Simulation summary

According to DFT (PBEsol), interstitial oxygen at the (101) twin boundary in C54 TiSi2 (1 solute atom per 0.80 nm², axes chosen with a < b < c) (remark: not checked against measurements) has a segregation energy of the most favorable segregation site, with respect to an interstitial site in bulk TiSi2 (negative for binding) of -0.37 eV.
At the RPBE level, interstitial C at the coincidence interface of C54 TiSi2(001) with Ta-terminated WC-type TaN(0001) (one solute atom per 1.38 nm², matched at 7:19 surface cells, rotated by 4.2°, TaN strained by -1.2% and -1.8%, with a the shortest axis and c the longest) (remark: not checked against measurements; an idealized interface, with no sites tried inside the TaN) shows a segregation energy of the most favorable segregation site, with respect to an interstitial site in bulk TiSi2 (negative for binding) of -2.08 eV.
At the RPBE+D4 level, interstitial C at the coincidence interface of C54 TiSi2(001) with two sheets of graphene (one solute atom per 0.59 nm², matched at 1:4 surface cells, rotated by 0.1°, graphene strained by -2.8% and -3.4%, with a the shortest axis and c the longest) (remark: not checked against measurements; an idealized interface, with no sites tried inside the graphene) shows a segregation energy of the most favorable segregation site, with respect to an interstitial site in bulk TiSi2 (negative for binding) of -1.44 eV.
At the RPBE level, interstitial O at the metastable form of the coincidence interface of C54 TiSi2(001) with N-terminated TiN(111) (1 solute per 1.38 nm², 7:19 surface-cell coincidence, twist 4.2°, TiN strain -3.1% and -3.6%, axes set so that a < b < c) (remark: not checked against measurements; an idealized interface, with no sites tried inside the TiN; the clean interface may be only metastable) shows a segregation energy of the most favorable segregation site, with respect to an interstitial site in bulk TiSi2 (negative for binding) of -2.54 eV.
At the DFT (PBEsol) level, interstitial N at the coincidence interface of C54 TiSi2(001) with bcc Ta(110) (solute areal density 1/(1.18 nm²), lattice-matched with 6:15 surface cells at a relative rotation of 10.7°, Ta lattice strained 1.6% and 0.2%, lattice parameters ordered a < b < c) (remark: not checked against measurements; an idealized interface, with no sites tried inside the Ta) shows a segregation energy of the most favorable segregation site, with respect to an interstitial site in bulk TiSi2 (negative for binding) of -3.26 eV.
According to DFT (r2SCAN), interstitial C at the coincidence interface of C54 TiSi2(001) with Si-terminated 3C-SiC(111) (1 solute per 0.59 nm², 3:7 surface-cell coincidence, twist 10.7°, SiC strain 1.6% and 1%, axes set so that a < b < c) (remark: not checked against measurements; an idealized interface, with no sites tried inside the SiC) has a segregation energy of the most favorable segregation site, with respect to an interstitial site in bulk TiSi2 (negative for binding) of -1.90 eV.
At the DFT (PBEsol) level, interstitial N at the coincidence interface of C54 TiSi2(001) with Ru(0001) (solute areal density 1/(0.79 nm²), lattice-matched with 1:3 surface cells at a relative rotation of 29.9°, Ru lattice strained 2% and 1.4%, lattice parameters ordered a < b < c) (remark: not checked against measurements; an idealized interface, with no sites tried inside the Ru) shows a segregation energy of the most favorable segregation site, with respect to an interstitial site in bulk TiSi2 (negative for binding) of -0.32 eV.